Simulation summary

Task: estimate the r2SCAN result for a Ga atom (bonded to 5 O; 3.66 Å from the defect) at an O vacancy (charge +2; the missing O was bonded to 1 In, 1 Ga and 1 Zn; nearest metals In at 2.1 Å, Zn at 2.2 Å, Ga at 2.4 Å, Zn at 2.9 Å and Zn at 3.0 Å) in InGaZnO$_{4}$ in the amorphous phase (remark: not checked against measurements; a learned potential made the glass; without the cell's charged background, about 0.2 eV higher per unit of positive charge; with the core hole its sign may differ).
Answer: initial-state Ga 1s binding energy relative to the average for gallium in the defect-free film -0.18 eV and initial-state Ga 1s core-level binding energy shift relative to the same atom in the defect-free structure -0.10 eV

Task: estimate the rev-vdW-DF2 result for N(CH3)2 adsorbed on Al-terminated RuAl(100).
Answer: shortest N–Al bond length between adsorbate and surface 2.10 Å, d$_{max}$(C-H) within the adsorbate 1.11 Å and d(C–N) in the adsorbate 1.47 Å